Simulation summary

SnSTe (space group Pmc21) by TASK => reflectance at 589 nm 31.31 %, refractive index at 589 nm 3.395, extinction coefficient at 589 nm 0.675, refractive index at 193 nm 2.039, extinction coefficient at 193 nm 2.287
Cd5STe4 (space group Cm), (010) surface, 9.0 Å film by HSE06 => electron affinity 3.67 eV
Gd2ZrO5 (space group Cmcm), (0 0 1) slab, 10.9 Å thin film by PBEsol => mean distance to the nearest neighbour 2.109 Å, distance between the film's outermost nuclei 9.028 Å, shortest distance between two atoms 1.975 Å
Sr2TeBr2 (space group P-3m1), (11-20) slab, 4.7 Å thin film by WC => ionization energy 5.52 eV
ZrS3 (space group P21/m), 2D form, 2 monolayers by HSE06@PBE => ionization energy 6.49 eV
Ir5CoAl4 (space group P4/mmm), (1 1 0) slab, 8.4 Å thin film by r2SCAN => density of states within about 0.2 eV of the Fermi level 0.481 states/eV per atom, spin polarisation near the Fermi level 5.84 %, largest spin moment on one atom 2.289 μB
Ti4FeNi (space group P4/mmm) by HSE06 => calculated band gap 0.00 eV
USbBi (space group P4/nmm), germanium substituting for antimony, on 1 of 8 sublattice sites by PBEsol => lattice constant a 4.342 Å, lattice constant c 8.568 Å, mean distance from the doped site to its 5 nearest neighbours 3.064 Å, change in volume per atom -1.282 %
IrSiTe (space group P21/c), (0 0 1) slab, 14.5 Å thin film by PBEsol => work function 4.62 eV
TiRh7 (space group Fm-3m), neutral titanium vacancy, Ti-rich environment, 32 atoms per supercell by HSE06 (remark: doubtful: it includes the strain energy of another functional's geometry) => formation energy 4.22 eV
BaIrNiAs2 (space group I-4m2), (100) surface, 10.0 Å film by r2SCAN => density of states within about 0.2 eV of the Fermi level 0.631 states/eV per atom
In2Sn2BiSb (space group P-4m2) by PBEsol => volume 31.9 Å³/atom